Computed values

PBEsol gives an isolated sheet of thallium(I) oxide (Tl₂O) an EA of 4.12 eV.
MACE-MPA-0 (machine-learned potential) gives tetragonal Ti₂GaCuSe₆ in #123 (remark: without LO-TO splitting) a maximum zone-center phonon frequency (no LO-TO splitting) of 233 cm⁻¹.